When Ag2HgGeO4 (space group Fmm2, orthorhombic) is calculated with r2SCAN (remark: only rough, in a semimetal), the ratio of the second-greatest to the greatest of the three principal plasma energies is 0.65.